Within r2SCAN, SrPtZn2 (Pnma) is found to have a nearest neighbours (Pt–Zn) of 2.60 Å and a nearest neighbours (Sr–Pt) of 2.97 Å.